Computed values

PET-OMAD-S (machine-learned potential) predicts that NbW₆Mo₅(001) [Immm] (film thickness 6.7 Å) has a surface energy γ of 3.33 J/m^2. r²SCAN gives FeCo₆Ga₅(010) [Cmmm] (film thickness 18.1 Å) (remark: doubtful: it includes the strain energy of another functional's geometry) a surface energy γ of 1.53 J/m^2. GGA-PBEsol gives LaRh₂(101̄0) [P6₃/mmc] (film thickness 4.6 Å) a surface energy γ of 1.60 J/m^2. PET-OMat-S (machine-learned potential) predicts that ScIrCoIn(110) [F4̄3m] (film thickness 8.9 Å) has a surface energy γ of 1.44 J/m^2. EAM (force field) gives ZrAgAl(110) [I4mm] (film thickness 10.7 Å) a surface energy γ of 1.21 J/m^2. GGA-PBEsol gives Sr₂NH(112̄0) [R3̄m] (film thickness 13.2 Å) a surface energy γ of 0.95 J/m^2. r²SCAN+SOC predicts that Rb₄HfTe₄(110) [I4̄2m] (film thickness 5.2 Å) (remark: doubtful: it includes the strain energy of another functional's geometry) has a surface energy γ of 0.22 J/m^2. HISS gives ZnAl₃(110) [P4/mmm] (film thickness 6.0 Å) (remark: doubtful: it includes the strain energy of another functional's geometry) a surface energy γ of 1.09 J/m^2. PET-OMAD-S (machine-learned potential) predicts that Ir₄Rh(110) [I4/m] (film thickness 12.8 Å) has a surface energy γ of 3.39 J/m^2. HSE gives Nb₄CoAs(101) [P4/mcc] (film thickness 5.9 Å) (remark: doubtful: it includes the strain energy of another functional's geometry) a surface energy γ of 2.28 J/m^2. r²SCAN gives Ta₄Nb₅Rh(110) [P4/mmm] (film thickness 9.2 Å) a surface energy γ of 2.39 J/m^2. r²SCAN+D3(BJ) gives the (100) surface of RbKSb2S4 [C2] (15.2 Å film) a surface energy γ of 0.34 J/m^2. rev-vdW-DF2 predicts that the (10-10) surface of ZrIrP [P-62m] (16.6 Å film) (remark: doubtful: it includes the strain energy of another functional's geometry) has a surface energy γ of 2.38 J/m^2. GGA-PBEsol gives LaRh₄Sn₆(001) [I4̄2m] (film thickness 14.4 Å) a surface energy γ of 1.15 J/m^2. HSE gives Bi₂Si₂O₇(110) [C2/m] (film thickness 5.6 Å) a surface energy γ of 0.65 J/m^2. SCAN+rVV10 predicts that AlSnS₂(112̄0) [R3̄m] (film thickness 5.2 Å) (remark: doubtful: it includes the strain energy of another functional's geometry) has a surface energy γ of 0.77 J/m^2. r²SCAN+SOC gives Ir₃Zn₇(100) [C2/m] (film thickness 6.7 Å) (remark: doubtful: it includes the strain energy of another functional's geometry) a surface energy γ of 1.84 J/m^2. GGA-PBEsol predicts that CaHgSn(101̄0) [P6₃mc] (film thickness 8.3 Å) has a surface energy γ of 1.01 J/m^2. rev-vdW-DF2 predicts that La₄AsTe₃(101̄0) [R3̄m] (film thickness 5.1 Å) (remark: doubtful: it includes the strain energy of another functional's geometry) has a surface energy γ of 0.84 J/m^2. r²SCAN gives YTlGeBr₆(112̄0) [P312] (film thickness 14.4 Å) a surface energy γ of 0.17 J/m^2. r²SCAN predicts that ScPtGe(001) [Pnma] (film thickness 11.1 Å) has a surface energy γ of 1.80 J/m^2. GGA-PBEsol predicts that CaCdPH(112̄0) [P6₃mc] (film thickness 10.5 Å) has a surface energy γ of 0.77 J/m^2. BEEF-vdW gives CdF₂(110) [P4₂/mnm] (film thickness 14.5 Å) (remark: doubtful: it includes the strain energy of another functional's geometry) a surface energy γ of 0.44 J/m^2. PET-OMAD-S (machine-learned potential) gives Ir₃Zn₂(101̄1) [R3̄m] (film thickness 9.4 Å) a surface energy γ of 2.35 J/m^2. PET-OMat-S (machine-learned potential) gives Pt₇Sn₃(100) [C2/m] (film thickness 15.2 Å) a surface energy γ of 0.78 J/m^2. GGA-PBEsol predicts that the (010) surface of Ti3AuAl2 [Cmmm] (11.7 Å film) has a surface energy γ of 1.97 J/m^2. WC predicts that TiMnRuAl(110) [F4̄3m] (film thickness 4.2 Å) (remark: doubtful: it includes the strain energy of another functional's geometry) has a surface energy γ of 2.40 J/m^2. r²SCAN predicts that L12 TaCo₃(311) (film thickness 4.3 Å) (remark: doubtful: it includes the strain energy of another functional's geometry) has a surface energy γ of 2.80 J/m^2. HSE gives Rb₂CdFCl₃(010) [Immm] (film thickness 12.9 Å) a surface energy γ of 0.19 J/m^2. HSEsol gives the (311) surface of L12 Pt3Ag [Pm-3m] (7.1 Å film) (remark: doubtful: it includes the strain energy of another functional's geometry) a surface energy γ of 2.01 J/m^2. rMS-RPBEl predicts that BaAg₂HfSe₄(001) [I222] (film thickness 8.5 Å) (remark: doubtful: it includes the strain energy of another functional's geometry) has a surface energy γ of 0.08 J/m^2. HSE gives ordered Hf₀.₄Zr₀.₆C(100) [C2/m] (film thickness 14.2 Å) (remark: doubtful: it includes the strain energy of another functional's geometry) a surface energy γ of 4.08 J/m^2.